First-principles data

AlCl3(ads) → AlCl2(ads) + Cl(ads) on the Co(0001) surface by r2SCAN+rVV10//rev-vdW-DF2 (remark: the same calculation in rev-vdW-DF2 missed its lab check; it probably has a faster way to split; an earlier saddle may be higher; a reactant or product has no intact minimum) → energy of the transition state relative to the gas-phase reactant -2.01 eV